Calculated properties

1. WMo$_{3}$S$_{7}$Te in #156: r2SCAN+D3(BJ) cell volume per atom 18.7 Å³/atom
2. In$_{2}$GaBP$_{4}$ in #25: r²SCAN cell volume per atom 20.3 Å³/atom
3. Cd5S2SeTe2 in Cm: PET-OMAD-S (machine-learned potential) cell volume per atom 28.9 Å³/atom
4. CsMg4SbP2 in P4/mmm: MACE-MPA-0+D3(BJ) (machine-learned potential) cell volume per atom 26.7 Å³/atom
5. Zn$_{3}$Ga$_{2}$Se$_{6}$ in #146, ε$_{biax}$ = +1% in the (10$\bar{1}$0) plane: GGA-PBEsol cell volume per atom 23.7 Å³/atom
6. Mg$_{2}$PdAl in #194: OFR2 cell volume per atom 17.7 Å³/atom
7. BiIn2GaTe6 in Cm: r2SCAN+D3(BJ) cell volume per atom 33.0 Å³/atom
8. GeSi8C in R3m, -1.5% uniaxial strain along [11-20]: GFN1-xTB (tight binding) (remark: doubtful: this method may have relaxed the cell to another structure than the given one) cell volume per atom 20.4 Å³/atom